Calculated properties

RuAl2B6 [#166], R-3m configuration, 67% heteroatomic pairs by DFT-PBE → average volume per atom 8.6 Å^3/atom